formula  space group  case  method  remark  result
NaUBr4  C2/m  -  r²SCAN+rVV10  -  IE (monolayer) 4.76 eV; monolayer electron affinity χ 3.66 eV; net magnetisation M of the isolated layer 3 μB per formula unit; geometric thickness of one layer (without vdW radii) 3.29 Å; d_interlayer (bulk) 6.22 Å; closest interlayer contact distance 3.87 Å
Ba8AgN2  C2/m  (010) face, terminated by 2 Ba, with Ba4AgN2 beneath  r²SCAN+rVV10  -  half the trace of the surface stress tensor (tensile positive) 0.3 N/m
AlN  -  interstitial manganese (Mn_i) diffusion, q = +2, unpaired electrons: 5  HSE06  -  migration energy in the (0 0 1) plane 1.26 eV
ordered ZnTe0.75Se0.25  P-43m  cobalt substituting for zinc  r²SCAN+rVV10 with HSE06 band edges  -  N_unpaired (q = 0) 3; N_unpaired (q = -1) 2
scheelite-type DyNbO4  -  interstitial oxygen  HSE06  4f levels left out  charge-state transition level (2+/0) referenced to the VBM 0.90 eV; charge-state transition level (2+/0) under the CBM 4.56 eV; charge-state transition level (0/2-) referenced to the VBM 2.63 eV; charge-state transition level (0/2-) under the CBM 2.83 eV
FeCo3Al2  P4/mmm  (110) face, FeCo3Al2-terminated, with FeCo3Al2 beneath  r²SCAN  -  surface energy per unit area 2.36 J/m^2
HgBeS2  Pna2_1  (100) face, S-terminated, with Hg beneath, from the bulk band edges  HSE06  -  conduction band minimum below the vacuum level 3.98 eV
Ba2BiTaO6  C2/m  Bi vacancy, in the growth that favours it most  r²SCAN with HSE06 band edges  The perfect crystal gains by a distortion that a defect or a carrier set off in another calculation, so it is probably unstable at 0 K, and these numbers are for the undistorted form  midgap formation energy -1.90 eV